Q: What does r2SCAN+rVV10 give for a Ta(110)/Al4C3(0001) junction?
A: The shortest interfacial contact distance is 2.37 Å and the interface dipole potential is 1.57 eV.

Task: estimate the r2SCAN+rVV10 with HSE06 band edges result for the 2D heterostructure antimonene/SnS (remark: this method failed a lab check: barrier for holes).
Answer: valence band offset ΔE_v (positive if lower in antimonene) -0.245 eV

Q: What does DFT (r2SCAN) give for Eu on AlGaSb2(110)?
A: The interfacial energy is -2.46 J m-2.

Q: What does r2SCAN+rVV10 give for P-4m2 InGaP2(112) [zincblende (110)] on P-4m2 HgCdTe2(100) [zincblende (110)]?
A: The work of interfacial separation is 0.57 J m-2, the shortest interfacial contact distance is 2.47 Å and the interface dipole potential is 0.25 eV.